Calculated properties

When GePb3SSe2Te (#12) is calculated with r²SCAN, the theoretical density is 7.467 g/cc, the nearest-neighbor distance averaged over all atoms is 2.963 angstrom, the unit cell dimension a is 28.59 angstrom, the b-axis length is 4.291 angstrom, the c-axis lattice parameter is 7.370 angstrom and the lattice angle β of the conventional cell is 95.42 deg.
We ran r2SCAN+rVV10 on MoPt2Se5Te (#8) and found that its theoretical density is 8.023 g/cc, its nearest-neighbor distance averaged over all atoms is 2.482 angstrom, its unit cell dimension a is 6.165 angstrom, its b-axis length is 11.13 angstrom, its c-axis lattice parameter is 6.420 angstrom and its lattice angle β of the conventional cell is 108.7 deg.
When AlNbW6 (#166) is calculated with r²SCAN, the theoretical density is 15.89 g/cc, the nearest-neighbor distance averaged over all atoms is 2.724 angstrom, the unit cell dimension a is 4.487 angstrom, the c-axis lattice parameter is 21.99 angstrom and the mean bond length between the Nb site and its 8 nearest neighbours is 2.735 angstrom.
We ran r²SCAN on Ga2MoNi12Ta (#139) and found that its theoretical density is 10.17 g/cc, its nearest-neighbor distance averaged over all atoms is 2.515 angstrom, its unit cell dimension a is 5.069 angstrom, its c-axis lattice parameter is 14.24 angstrom and its mean bond length between the Mo site and its 12 nearest neighbours is 2.524 angstrom.
We ran r²SCAN on AlPd6Te (P4/mmm) and found that its theoretical density is 10.55 g/cc, its nearest-neighbor distance averaged over all atoms is 2.744 angstrom, its unit cell dimension a is 3.966 angstrom, its c-axis lattice parameter is 7.936 angstrom and its mean bond length between the Al site and its 12 nearest neighbours is 2.751 angstrom.
When MnPt6Zn5 (#71) is calculated with r²SCAN (remark: not the ground state), the theoretical density is 15.05 g/cc, the nearest-neighbor distance averaged over all atoms is 2.661 angstrom, the unit cell dimension a is 4.043 angstrom, the b-axis length is 6.992 angstrom, the c-axis lattice parameter is 12.12 angstrom and the mean bond length between the Zn site and its 12 nearest neighbours is 2.733 angstrom.
When In3SSe2 (#71) is calculated with r²SCAN, the theoretical density is 6.067 g/cc, the nearest-neighbor distance averaged over all atoms is 2.839 angstrom, the unit cell dimension a is 4.080 angstrom, the b-axis length is 5.817 angstrom, the c-axis lattice parameter is 12.33 angstrom and the mean bond length between the In site and its 6 nearest neighbours is 2.900 angstrom.
We ran r²SCAN on TaTiCo2 (P21/m) and found that its theoretical density is 10.61 g/cc, its nearest-neighbor distance averaged over all atoms is 2.511 angstrom, its unit cell dimension a is 4.984 angstrom, its b-axis length is 4.017 angstrom, its c-axis lattice parameter is 5.777 angstrom and its lattice angle β of the conventional cell is 110.2 deg.
We ran r²SCAN on Sn2TeSe (P-6m2) and found that its theoretical density is 6.079 g/cc, its nearest-neighbor distance averaged over all atoms is 3.094 angstrom, its unit cell dimension a is 4.276 angstrom, its c-axis lattice parameter is 7.658 angstrom and its mean bond length between the Sn site and its 6 nearest neighbours is 3.125 angstrom.
We ran r²SCAN on In2Rh (#69) and found that its theoretical density is 8.718 g/cc, its nearest-neighbor distance averaged over all atoms is 2.726 angstrom, its unit cell dimension a is 6.287 angstrom, its b-axis length is 6.293 angstrom, its c-axis lattice parameter is 12.81 angstrom and its shortest Rh–X distance (X any atom) is 2.696 angstrom.
We ran r²SCAN on Nb4Pd3PtSi8 (I-42m) and found that its theoretical density is 7.614 g/cc, its nearest-neighbor distance averaged over all atoms is 2.564 angstrom, its unit cell dimension a is 5.201 angstrom, its c-axis lattice parameter is 17.91 angstrom and its mean bond length between the Pd site and its 8 nearest neighbours is 2.545 angstrom.
We ran r²SCAN on TiPtCo2Si4 (Pm) and found that its theoretical density is 7.301 g/cc, its nearest-neighbor distance averaged over all atoms is 2.328 angstrom, its unit cell dimension a is 5.400 angstrom, its b-axis length is 3.288 angstrom, its c-axis lattice parameter is 6.061 angstrom and its lattice angle β of the conventional cell is 90.48 deg.